DFT results

formula & system & theory & remark & E_elec(S=2) − E_elec(S=3) [eV] \\
\hline
gaseous MnMe & name: methylmanganese & ωB97M-V//ωB97X-D3(BJ) & the quintet is spin-contaminated, so the true gap may differ much; a ground state's spin is unsure & -0.18 \\